{"formula": "bare non-crystalline InGaZnO₄", "case": "surface Ga atom (bonded to 3 O, and to W of the adsorbate; 1.8 Å below the adsorbate-free surface's top heavy atom) beside intact adsorbed W(CO)6, adsorbate coverage of 0.86 per nm²", "xc": "HSE06 ΔSCF on r2SCAN+rVV10 geometries", "remark": "its lab check passed, but had no case like this; one small patch, and a learned potential made the glass; its calibration, in a metal, may not carry over; a bond of the surface opens", "Ga 2p3/2 core ionization energy (relative to the vacuum level of the surface with no adsorbate, calibrated using one experimental peak) [eV]": 1123.12}